First-principles data

crystal	space group	system	theory	remark	substitution energy [eV]
tetragonal CdY₂Se₄	I4₁/amd	Cl_Se defect, substituted fraction x = 1/16	r²SCAN	doubtful: it includes the strain energy of another functional's geometry	-0.04
La3AlN	R-3m	As substituting for N, 1 in 7	HSE06	-	1.81
Ta2NbV2N5	P3m1	W substituting for V (site 1 of 2), 1 in 8	r²SCAN	-	1.42
tetragonal CuAu₂Pd₅	I4/mmm	Pt_Pd defect (next to 4 Au and 8 Pd), substituted fraction x = 1/20	PBEsol	-	0.03
Pb4SSe2Te	P2/m	Sb substituting for Te, 1 in 4	r²SCAN	doubtful	1.46
tetragonal TaPO₅	P4/nmm	Ge_P defect, substituted fraction x = 1/8	PBEsol	-	4.84
2H-TaSe2	P63/mmc	Fe substituting for Ta, 1 in 8	SevenNet-0 (machine-learned potential)	doubtful: it includes the strain energy of another functional's geometry	1.77
orthorhombic iron disilicide	-	Pd_Si defect (site 2 of 2), substituted fraction x = 1/16	PBEsol	-	2.14
Pt4Ag5	I4/mmm	Cu substituting for Pt, 1 in 12	r2SCAN+SOC	doubtful	-0.16
rock-salt indium phosphide	Fm3̄m	Pd_In defect, substituted fraction x = 1/16	MACE-MPA-0 (machine-learned potential)	-	-0.26
tetragonal ordered Cd₀.₅Hg₀.₅Se₀.₂₅Te₀.₇₅	P4̄m2	Ag_Hg defect, substituted fraction x = 1/8	PBEsol+D3(BJ)	doubtful: it includes the strain energy of another functional's geometry	0.79
monoclinic In₄ScY₃N₈	Cm	Ti_In defect (site 3 of 4), substituted fraction x = 1/8	r2SCAN+rVV10	-	-2.71
triclinic Hg₅CdSeTe₅	P1	Cl_Te defect (site 1 of 5), substituted fraction x = 1/10	optB88-vdW	-	-0.47
CaMnIn4Se8	R3m	Si substituting for In (6-fold site), 1 in 8	MACE-MPA-0 (machine-learned potential)	-	1.03
tetragonal CuPt₃Sc₂Si₄	P4̄m2	Ag_Pt defect (12-fold site), substituted fraction x = 1/12	r²SCAN	-	2.06
rhombohedral tetracesium lead hexabromide	-	Ga_Pb defect, substituted fraction x = 1/4	HSE06	-	1.46
trigonal Mn₂TiS₆	P3̄m1	Cl_S defect (site 2 of 3), substituted fraction x = 1/24	LDA	doubtful: it includes the strain energy of another functional's geometry	-0.62
rhombohedral Pd₂₀Te₇	R3̄	B_Te defect (12-fold site), substituted fraction x = 1/7	r2SCAN+D3(BJ)-ATM	-	1.87
La2Rh3Ni	R-3m	Ag substituting for Rh, 1 in 12	r²SCAN	-	1.05
tetragonal CoRh₅La₈	I4̄	Ag_Rh defect (site 1 of 2), substituted fraction x = 1/10	optB88-vdW	doubtful: it includes the strain energy of another functional's geometry	0.93
tetragonal CdSnSe₂	P4/mmm	In_Cd defect, substituted fraction x = 1/8	PET-MAD-S 1.6 (machine-learned potential)	-	0.08
orthorhombic barium metaniobate	Pbam	Ge_O defect (site 2 of 3), substituted fraction x = 1/24	HSE06	-	7.95
orthorhombic Cu₂PdLa₅	Fmmm	Au_Pd defect, substituted fraction x = 1/4	HSE06	-	0.11
monoclinic AlGa₅NP₅	Pm	Cd_Ga defect (site 4 of 5), substituted fraction x = 1/10	r2SCAN+D3(BJ)-ATM	-	1.75